Computed values

According to MACE-MPA-0 (machine-learned potential), Se_As in Al4P2AsSb [No. 38] (1 out of 6) has a substitution energy of -0.15 eV. According to r2SCAN, Sn11Si [No. 5] has a formation energy of 0.13 eV per atom. At the r2SCAN level, Al11InSb12 [No. 8] (remark: doubtful: it includes the strain energy of another functional's geometry) shows a formation energy of 0.08 eV per atom. At the HSE06 level, Bi_Ag^0 (site 5 of 7) in AuAg14Bi [No. 38] (relative to the pure elements, supercell of 32 atoms) (remark: doubtful: it includes the strain energy of another functional's geometry) shows a formation energy of 0.24 eV. According to PET-OMat-S (machine-learned potential), In2Ga2PSb3 [No. 156] (remark: without LO-TO splitting) has a highest zone-center phonon of 311 cm⁻¹. At the r2SCAN+SOC level, a (10-10)-oriented Nb4V2Mo3 surface [No. 164] (7.8 Å thick film) shows a surface energy of 2.84 J/m². At the r2SCAN level, SnTe2 [No. 205] shows a lattice constant a of 7.606 Å. According to HSE06+D3, a nanosheet of GaBNP [No. 12] (5 layers thick) has a calculated band gap of 2.13 eV. At the r2SCAN+rVV10 level, V_Rh^0 (next to 12 Rh) in WRh7 [No. 225] (32-atom supercell, Rh-rich conditions) (remark: doubtful: it includes the strain energy of another functional's geometry) shows a formation energy of 2.07 eV. At the PBEsol level, Sc2Co3Pt [No. 194] shows a density of states within about 0.4 eV of the Fermi level of 1.012 states/eV per atom, a spin polarisation near the Fermi level of -28.08 % and a largest spin moment on one atom of 1.045 μB. According to r2SCAN+D3(BJ), a neutral S vacancy (site 5 of 6) in Sn2S3Te [P3m1] (48-atom cell) has a mean outward shift of the defect site's first shell of neighbours of 0.029 Å and a largest shift of a host atom of 0.659 Å. At the r2SCAN+D3(BJ) level, Te_Nb^0 in NbTe5 [No. 63] (simulation box of 36 atoms) shows a mean outward shift of the defect site's first shell of neighbours of 0.174 Å and a largest shift of a host atom of 0.285 Å. According to PET-OMAD-S (machine-learned potential), V_Te^0 (site 1 of 2) in Zn4S2SeTe [No. 156] (relative to the pure elements, supercell of 48 atoms) has a formation energy of 1.90 eV. At the WC level, the (100) surface of PbS2 [Pnnm] (10.8 Å film) shows a calculated band gap of 0.54 eV. At the LDA level, Al_Sn in Hf5SnSb2 [No. 15] (1 out of 4) (remark: doubtful: it includes the strain energy of another functional's geometry) shows a substitution energy of -0.61 eV. At the HSE06 level, P_O (3-fold site) in ZnMn2SnO6 [No. 146] (1 out of 24) shows a calculated widest gap near the Fermi level of 0.359 eV, a calculated gap between filled and empty levels of 0.359 eV, a net spin moment of the cell of 31 μB and a largest spin moment on one atom of 4.494 μB.